First-principles data

Calculations on Pt7 Ti1 (P-6m2) with r2SCAN yield a density of states within about 0.2 eV of the Fermi level of 1.122 states/eV per atom, a shear modulus (Hill average) of 65.76 GPa, a Young's modulus (Hill average) of 182.0 GPa, an elastic constant C11 of 388.6 GPa, an elastic constant C12 of 212.7 GPa and an elastic constant C13 of 193.0 GPa.
Calculations on Hf1 Pt1 Rh1 Zn1 (I-4m2) with PET-OMat-S (machine-learned potential) (remark: without LO-TO splitting) yield a highest zone-center phonon frequency of 181 cm-1.
Experimentally, P (white (alpha-P4), I-43m) has a density of 1823.2 kg/m³ (293 K). Calculations on P (P42/mnm) with r2SCAN+D3(BJ) yield a density of 2.811 g/cm³, a mean distance to the nearest neighbour of 2.048 Å, a lattice constant a of 3.513 Å and a mean distance from the P site to its first shell of neighbours of 2.048 Å.
With PBEsol+DMFT, we obtain for Co3 Cu2 Ho1 (P6/mmm) a largest lasting moment of a d shell in the paramagnet of 0.741 μB, a largest instantaneous moment of a d shell of 1.562 μB and a mass enhancement of the quasiparticles of 2.418.
Calculations on Ag3Cu3Sn2 (R3m) (at 6 GPa) with LDA yield a density of states within about 0.2 eV of the Fermi level of 0.214 states/eV per atom.
With r2SCAN0, we obtain for Al1 Ga1 S2 Te1 (P43) (remark: doubtful: it includes the strain energy of another functional's geometry) an energy relative to the Pmm2 order of 0.213 meV/atom.
Calculations on TlGaF6 (R-3) (on the lattice of InGaF6) with evGW@r2SCAN yield a calculated band gap of 7.39 eV.
Calculations on Mg7S5Se2 (R-3m) (-2.4% biaxial strain in the (0001) plane) with r2SCAN yield a hole mass (harmonic mean over directions) of 0.519 m_e, an energy relative to the unstrained cell of 12.09 meV/atom and a mean in-plane stress, positive in tension of -4.513 GPa.
With PBEsol, we obtain for Co4Rh (I4/m) (at 8 GPa) a volume of 10.8 Å³/atom.
Calculations on Co1 Ga1 Lu1 O4 (Cm) (pressurized to 12 GPa) with r2SCAN yield a lattice constant a of 5.757 Å, a lattice constant b of 3.319 Å, a lattice constant c of 8.445 Å, a density of 7.776 g/cm³, a mean distance to the nearest neighbour of 1.942 Å and a shortest distance from Co to its first shell of neighbours of 1.931 Å.
With r2SCAN, we obtain for Fe1 Hf5 (C2/m) (+1.5% strain applied along the [001] axis) a lattice constant a of 10.66 Å, a lattice constant b of 3.206 Å, a lattice constant c of 7.498 Å, a density of 13.12 g/cm³, a mean distance to the nearest neighbour of 2.761 Å and a shortest distance from Fe to its first shell of neighbours of 2.550 Å.
Calculations on Mn1 Ni6 Sn1 (P4/mmm) with SOGGA yield a density of states within about 0.4 eV of the Fermi level of 1.005 states/eV per atom, a spin polarisation near the Fermi level of 3.91 % and a largest spin moment on one atom of 3.217 μB.